Computed values

formula	space group	method	remark	heat of formation [eV/atom]
AuSn2In	P4/mmm	PBEsol	-	0.00
Cu2Ge4Sb5As	Cm	SevenNet-0 (machine-learned potential)	-	0.08
potassium lithium zirconium fluoride KLiZrF6	P312	PBEsol	-	-3.41
magnesium lead mercury sulfide Mg3Pb2HgS6	P3m1	r²SCAN	-	-0.99
barium silver silicide Ba2AgSi	R3m	PBEsol	-	-0.33
CaHfN2	I41/amd	PBEsol	-	-1.67
hafnium ruthenium vanadium nitride HfRu4VN6	P3m1	PET-OMat-S (machine-learned potential)	-	-0.07
H2InI2Br3	P1	LDA	doubtful: it includes the strain energy of another functional's geometry	-0.66
strontium calcium tin sulfide Sr3Ca3SnS8	R-3m	LDA	doubtful: it includes the strain energy of another functional's geometry	-1.93
LiCa2NTe	P4/mmm	PET-MAD-S 1.6+D3(BJ) (machine-learned potential)	-	-1.35
Ag2ZrTeO6	R3	MACE-MPA-0 (machine-learned potential)	-	-1.53
hafnium titanium tantalum nitride HfTiTaN3	I4mm	MACE-MPA-0 (machine-learned potential)	-	-1.52